## Rb2TlBiF6 (Fm-3m)
r²SCAN+rVV10 results
energy of formation: -2.56 eV per atom

## CsIn(CO3)2 (C2/c)
DFT (r2SCAN) results
energy of formation: -1.71 eV per atom

## Sr3Ni6Zn2Ge (P-3m1, No. 164)
DFT (r2SCAN) results
energy of formation: -0.25 eV per atom

## LaAu2Si2 (I4/mmm, No. 139)
DFT (r2SCAN) results
energy of formation: -0.58 eV per atom

## BaSnS2 (Cc, No. 9)
r²SCAN+rVV10 results
energy of formation: -1.51 eV per atom

## SrYbPbH2 (I4mm)
DFT (r2SCAN) results
energy of formation: -0.71 eV per atom

## Tc2Pt3B2 (P-3m1)
DFT-PBEsol results
energy of formation: -0.27 eV per atom

## BiAsO4 (I41/a)
r²SCAN+D4 results
energy of formation: -1.49 eV per atom
lab value: BiAsO4 (phase not stated): formation enthalpy = -795.21 kJ/mol (298.15 K)

## Ag2BeGeTe4 (I-4)
r²SCAN+rVV10 results
energy of formation: -0.16 eV per atom

## lithium hydrogen difluoride (Pnnm, No. 58)
hybrid DFT (HSE06) results
energy of formation: -2.39 eV per atom
lab value: LiHF2 (R-3m): formation enthalpy = -225.22 kcal/mol (298 K)

## Ba2Cu2I (P-6m2, No. 187)
DFT (r2SCAN) results
energy of formation: -0.68 eV per atom

## Dy2HgSn2 (P4/mbm, No. 127)
DFT (r2SCAN) results
energy of formation: -0.61 eV per atom

## CsBrCl4 (C2/m, No. 12)
r²SCAN+rVV10 results
energy of formation: -0.95 eV per atom

## Th2Re3Al (P63/mmc)
DFT (r2SCAN) results
energy of formation: -0.23 eV per atom

## HgPd2Te3 (P-3m1, No. 164)
r²SCAN+rVV10 results
energy of formation: -0.34 eV per atom

## LiBeSb (P6_3mc, No. 186)
r²SCAN+rVV10 results
energy of formation: -0.33 eV per atom